{"formula": "Hf₃Ir₂CuAl₃", "sg": "P31m, trigonal", "case": "Au replacing Ir (AuIr), substituted fraction x = 1/6", "xc": "SCAN", "DOS near EF (about ±0.4 eV) [states/eV per atom]": 0.319}